Simulation summary

crystal, case, functional, remark, result
amorphous InGaZnO4 generated with a cooling rate of 270 K/ps, "O atom (bonded to 3 In; to 3 In and 1 Zn without the defect; 3.86 Å from the defect) at interstitial H (charge -1; as a hydroxyl; nearest metals Zn at 2.2 Å, Zn at 2.3 Å, In at 2.5 Å, In at 2.6 Å and In at 2.7 Å)", LAK on r²SCAN geometries, "such values missed their lab check; a learned potential made the glass; metals trap two of the electrons, and in HSE06 such forms are almost never as stable as charge +1; includes a lasting rearrangement of the glass", ¹⁷O C_Q 5.23 MHz
amorphous SiO2 surface with a coverage of 4.1 OH/nm², "etch step (*O)3SiF + HF(g) + iPrOH(g) → (*O)2SiF2 + *OH + CH3(CH(CH3)(OH))(g) (HF breaking the Si-O back bond, with iPrOH as the proton's relay), central Si with r(Si–F) = 1.58 Å and r(Si–O) = 1.60, 1.61, 1.63 Å before reaction, scissile bond 1.61 Å, A_cell = 1.45 nm²", HSE06-D3(BJ)//r²SCAN+rVV10, "not checked against measurements; one patch of a glass that a learned potential made; one site of one small amorphous model; the reference surface relaxed to a lower form; the surface is metastable, as it has a lower form", co-adsorption energy of the two reactant molecules (negative if bound) -1.23 eV; E(separated products) − E(separated reactants) -1.35 eV; E(adsorbed products) − E(separated reactants) -2.02 eV; desorption energy of the gas-phase product 0.67 eV
P in place of an interfacial Al atom in the Al3Sc(111)/Ru(0001) coincidence cell, "1 solute per 0.87 nm², 3:13 surface unit cell match, twist angle 16.1°, Ru strain 2.7% and 2.7%", PBEsol, "not checked against measurements; an idealized interface, with no sites tried inside the Ru", "E_seg at the most stable segregation site, relative to a substitutional site in bulk Al3Sc (negative if bound) -0.73 eV"
interstitial O in amorphous In-Ga-Zn oxide (In:Ga:Zn = 3:1:1), "at a site where it rests at charge 0 as a peroxide ion, with O bonded to In at 2.11 Å, In at 2.11 Å, and O bonded to Zn at 2.06 Å, In at 2.15 Å", HISS, "a learned potential made the glass; not checked against measurements, and a related check on crystals missed; one site in one model", trap depth E_c − E_t (0/2-) 1.17 eV; trap level E_t − E_v (0/2-) 1.94 eV